Calculated properties

FeCo5Al4 (R-3m)
functional: Meep, on r2SCAN
wire-grid PER at 365 nm: 20.8 dB
wire-grid polarizer transmittance at 365 nm: 64 %

HfTiIr (Imma)
functional: r2SCAN
crystallographic density Dx: 13.50 g/cm³
E_compound − E_competing phases: -31 meV/atom
cohesive energy: 6.90 eV/atom
total density of states (TDOS) at EF: 0.67 per eV per atom

TiSBr (Pmmn)
functional: r2SCAN+D4
shear modulus μ: 24 GPa
Young's modulus: 55 GPa

YCu2ScTe4 (P3m1), temperature: 300
functional: Boltzmann equation in r2SCAN+rVV10
κl,avg (300 K, phonon BTE, r2SCAN): 3.39 W/m-K
worst-direction phonon thermal conductivity kph at 300 K (Boltzmann transport, r2SCAN): 2.62 W/m-K
κL,max/κL,min at 300 K (r2SCAN, BTE): 1.44
r2SCAN BTE mode-averaged phonon linewidth normalized by frequency at 300 K: 2.36 %
relative coherence contribution to the lattice thermal conductivity at 300 K (BTE, r2SCAN): 4.34 %

stillwellite-type PrGeBO5 (P31)
functional: r2SCAN+rVV10
remark: 4f moments left out
total magnetic moment per atom: 0.00 μB per atom

BaZn2Ge2 (I4/mmm)
functional: r2SCAN
E_form: -0.45 eV/atom

YNi4Ge2 (P4_2/mnm), (211)-oriented surface, no spin
functional: r2SCAN
surface energy γ: 1.58 J m⁻²

LuCuO3 (Pnma)
functional: derived from AMSET without the carriers' screening of phonons (r2SCAN's bands fitted to HSE06's, with spin-orbit coupling), and from the phonons' Boltzmann equation (r2SCAN+U)
n-type zT_max at 900 K with κ_lat extrapolated from 300 K: 0.383

Rh3Te2 (Cmcm), (110)-oriented surface
functional: r2SCAN+rVV10
surface energy γ: 0.96 J m⁻²

BiSb3S6 (P2_1/m), plane: (-1 0 2), donors: 5, acceptors: 5, bias: 0.3
functional: Kwant, on bands from HSE06 with spin-orbit coupling
remark: or less
J_tunnel at 0.3 V reverse bias: -6 log₁₀ of A/cm²

InSb2Se (C2/m)
functional: r2SCAN+rVV10
E_form: -0.26 eV/atom

Rb2RuO4 (Pnma)
functional: r2SCAN
largest local moment: 0.79 μB
magnetic polarization J: 0.00 T
energy of the lowest non-ferromagnetic order relative to the ferromagnetic state: -4 meV per magnetic atom

Ba4CaZr5O15 (P4/mmm)
functional: r2SCAN
total magnetic moment per atom: 0.00 μB per atom

Li2SrSiTe4 (I-42m)
functional: an optimally tuned hybrid (PBE-based, with a spin-orbit correction)
calculated direct–fundamental bandgap difference (optimally tuned hybrid functional): 0.00 eV

B2 TaW
functional: r2SCAN
crystallographic density Dx: 18.03 g/cm³
cohesive energy: 8.06 eV/atom
total density of states (TDOS) at EF: 0.783 per eV per atom

LiCoMnO4 (Imma)
functional: r2SCAN
largest local moment: 2.54 μB
magnetic polarization J: 0.00 T
energy of the lowest non-ferromagnetic order relative to the ferromagnetic state: -3 meV per magnetic atom

SrMg2N2 (P-3m1), (10-12)-oriented surface
functional: r2SCAN
surface energy γ: 1.05 J m⁻²

cubic ZrC
functional: r2SCAN
crystallographic density Dx: 6.55 g/cm³
E_compound − E_competing phases: -64 meV/atom
cohesive energy: 7.65 eV/atom
total density of states (TDOS) at EF: 0.13 per eV per atom
measured: density = 6.73 g/cm³ (cubic, 293 K), cohesive energy = 360 kcal/mol

Ca3Ga2Ge4O14 (C2)
functional: Boltzmann equation in r2SCAN
relative coherence contribution to the lattice thermal conductivity at 300 K (BTE, r2SCAN): 53.17 %
κL,max/κL,min at 300 K (r2SCAN, BTE): 1.29
worst-direction phonon thermal conductivity kph at 300 K (Boltzmann transport, r2SCAN): 1.23 W/m-K
r2SCAN BTE mode-averaged phonon linewidth normalized by frequency at 300 K: 5.18 %
mean phonon thermal conductivity at 300 K calculated with the r2SCAN functional: 1.37 W/m-K

Ba2Cu2ZrS5 (C2/m)
functional: HSE06
calculated minimum vertical gap between the valence and conduction bands: 1.18 eV

Mg2Ge3O8 (P4_332)
functional: r2SCAN, without spin-orbit coupling, over all directions
electron effective mass: 0.36 mₑ

Ba2AsBr (R-3m)
functional: r2SCAN
E_form: -1.89 eV/atom

HgCdO2 (C2/m)
functional: HSE06 with spin-orbit coupling where it matters, averaged at 300 K, over all directions
average effective mass of holes with the HSE06 hybrid functional: 1.26 mₑ

Cd2SiS4 (I-4), temperature: 600, bands: hse06, carriers: holes, doping: 19
functional: r2SCAN's bands fitted to HSE06's (with spin-orbit coupling)
energy gap Eg of the band structure used, at the HSE06+SOC level: 3.15 eV